Simulation summary

When TiW in Cmmm (biaxially strained by +2% in the (010) plane) is calculated with vdW-DF-cx, the near-Fermi-level density of states (DOS, window half-width ≈ 0.2 eV) is 1.497 states/eV per atom and the average Fermi velocity is 3.837 10⁵ m/s.

When tungsten mononitride in P6₃mc (biaxially strained by +1% in the (0001) plane) is calculated with LDA, the near-Fermi-level density of states (DOS, window half-width ≈ 0.2 eV) is 0.720 states/eV per atom and the average Fermi velocity is 3.763 10⁵ m/s.

When L21 FeCo₂Ge is calculated with PBE (remark: doubtful), the near-Fermi-level density of states (DOS, window half-width ≈ 0.2 eV) is 0.739 states/eV per atom and the spin polarisation near the Fermi level is -47.39 %.

We ran PBE on Co₂CS in Pmn2₁ (biaxially strained by -1.5% in the (010) plane) and found that its near-Fermi-level density of states (DOS, window half-width ≈ 0.2 eV) is 0.731 states/eV per atom, its strain energy E_s is 5.348 meV per atom and its ⟨σ_∥⟩ (tension positive) is -5.039 GPa.

We ran r2SCAN on AlCu in R-3m and found that its near-Fermi-level density of states (DOS, window half-width ≈ 0.2 eV) is 0.294 states/eV per atom, its average Fermi velocity is 9.587 10⁵ m/s and its relative energy vs. the C2/m polymorph is 119.6 meV per atom.

When HfZrTi2Si4 in Pm (+1% biaxial strain in the (001) plane, other dimensions held) is calculated with PBEsol, the near-Fermi-level density of states (DOS, window half-width ≈ 0.2 eV) is 0.302 states/eV per atom.

When TiHfCN in P4/mmm (biaxially strained by +2.25% in the (001) plane) is calculated with r2SCAN, the near-Fermi-level density of states (DOS, window half-width ≈ 0.2 eV) is 0.287 states/eV per atom, the average Fermi velocity is 6.888 10⁵ m/s, the strain energy E_s is 21.48 meV per atom and the ⟨σ_∥⟩ (tension positive) is 13.53 GPa.

We ran PBE on W₃Ni₂ in P4/mmm (remark: doubtful) and found that its near-Fermi-level density of states (DOS, window half-width ≈ 0.2 eV) is 0.835 states/eV per atom.

We ran optB88-vdW on Ta₂Nb₂AsP₃ in Cm (ε_biax = +2.4% in the (010) plane, all other strains zero) and found that its near-Fermi-level density of states (DOS, window half-width ≈ 0.2 eV) is 0.144 states/eV per atom, its strain energy E_s is 23.14 meV per atom and its ⟨σ_∥⟩ (tension positive) is 8.787 GPa.

We ran PBEsol on AlBNAs in R3m and found that its near-Fermi-level density of states (DOS, window half-width ≈ 0.2 eV) is 0.148 states/eV per atom.

We ran LDA on NbSSe in R3m and found that its near-Fermi-level density of states (DOS, window half-width ≈ 0.2 eV) is 0.907 states/eV per atom and its average Fermi velocity is 2.260 10⁵ m/s.

We ran LDA on Sr2HfNbO6 in Pmmm and found that its near-Fermi-level density of states (DOS, window half-width ≈ 0.2 eV) is 0.224 states/eV per atom.

When MoAl₂ in I4/mmm is calculated with PBE, the near-Fermi-level density of states (DOS, window half-width ≈ 0.2 eV) is 0.904 states/eV per atom and the average Fermi velocity is 3.168 10⁵ m/s.

When Ga2InC2 in I4/mmm is calculated with PBE, the near-Fermi-level density of states (DOS, window half-width ≈ 0.2 eV) is 0.436 states/eV per atom.

When hcp copper is calculated with LDA, the near-Fermi-level density of states (DOS, window half-width ≈ 0.2 eV) is 0.313 states/eV per atom and the average Fermi velocity is 10.22 10⁵ m/s.

When PdCoPt₃Ni₃ in P4̄m2 is calculated with r2SCAN, the near-Fermi-level density of states (DOS, window half-width ≈ 0.2 eV) is 0.886 states/eV per atom, the spin polarisation near the Fermi level is -64.86 % and the maximum spin magnetic moment on a single atom is 2.189 Bohr magnetons.

We ran LDA+SOC on TiWSiGe in Pmm2 and found that its near-Fermi-level density of states (DOS, window half-width ≈ 0.2 eV) is 0.425 states/eV per atom.

We ran WC on Hf₂TiMoSi₄ in Pm (ε_biax = +2% in the (001) plane, all other strains zero) and found that its near-Fermi-level density of states (DOS, window half-width ≈ 0.2 eV) is 0.596 states/eV per atom.

We ran LAK on molybdenum monoarsenide in I4₁md and found that its near-Fermi-level density of states (DOS, window half-width ≈ 0.2 eV) is 0.595 states/eV per atom and its average Fermi velocity is 3.967 10⁵ m/s.

When PtNi₃Ge₄ in Pm is calculated with r2SCAN+rVV10, the near-Fermi-level density of states (DOS, window half-width ≈ 0.2 eV) is 0.304 states/eV per atom.

We ran r2SCAN on WMo in Cmmm (biaxially strained by -2% in the (010) plane) and found that its near-Fermi-level density of states (DOS, window half-width ≈ 0.2 eV) is 0.471 states/eV per atom, its average Fermi velocity is 8.089 10⁵ m/s, its strain energy E_s is 21.24 meV per atom and its ⟨σ_∥⟩ (tension positive) is -11.34 GPa.

When Th2Al in I4/mcm is calculated with r2SCAN+SOC, the near-Fermi-level density of states (DOS, window half-width ≈ 0.2 eV) is 0.906 states/eV per atom.

When SiGe in P63/mmc is calculated with GFN1-xTB (tight binding), the near-Fermi-level density of states (DOS, window half-width ≈ 0.2 eV) is 0.495 states/eV per atom, the average Fermi velocity is 6.305 10⁵ m/s and the relative energy vs. the P3̄m1 polymorph is 359.8 meV per atom.

We ran GFN1-xTB (tight binding) on SnSi₃C₂Ge₂ in R3m and found that its near-Fermi-level density of states (DOS, window half-width ≈ 0.2 eV) is 0.218 states/eV per atom.

When MnFe₄Co₃ in Cmm2 (biaxially strained by +0.75% in the (001) plane) is calculated with PBE, the near-Fermi-level density of states (DOS, window half-width ≈ 0.2 eV) is 1.008 states/eV per atom, the spin polarisation near the Fermi level is -12.08 %, the maximum spin magnetic moment on a single atom is 2.610 Bohr magnetons, the strain energy E_s is 1.348 meV per atom and the ⟨σ_∥⟩ (tension positive) is 2.551 GPa.

We ran PW91 on Cd₂SSe in R3̄m (remark: doubtful) and found that its near-Fermi-level density of states (DOS, window half-width ≈ 0.2 eV) is 0.107 states/eV per atom.

When PtNi₂ in P2₁/m (ferromagnetic) is calculated with PBE, the near-Fermi-level density of states (DOS, window half-width ≈ 0.2 eV) is 1.571 states/eV per atom, the spin polarisation near the Fermi level is -70.82 % and the maximum spin magnetic moment on a single atom is 0.748 Bohr magnetons.

When MoPI in P6̄m2 is calculated with PBE, the near-Fermi-level density of states (DOS, window half-width ≈ 0.2 eV) is 0.786 states/eV per atom, the spin polarisation near the Fermi level is 56.96 % and the maximum spin magnetic moment on a single atom is 1.479 Bohr magnetons.

We ran PW91 on Ag₃Sb in Pm3̄m (at a pressure of 20 GPa) and found that its near-Fermi-level density of states (DOS, window half-width ≈ 0.2 eV) is 0.263 states/eV per atom.

When TiNbC₂ in R3̄m is calculated with WC, the near-Fermi-level density of states (DOS, window half-width ≈ 0.2 eV) is 0.315 states/eV per atom and the average Fermi velocity is 6.206 10⁵ m/s.

When Pt2Mo-type VNi2 in Immm is calculated with MS2, the near-Fermi-level density of states (DOS, window half-width ≈ 0.2 eV) is 0.816 states/eV per atom and the average Fermi velocity is 3.613 10⁵ m/s.

We ran LDA on anyuiite (AuPb₂) and found that its near-Fermi-level density of states (DOS, window half-width ≈ 0.2 eV) is 0.385 states/eV per atom.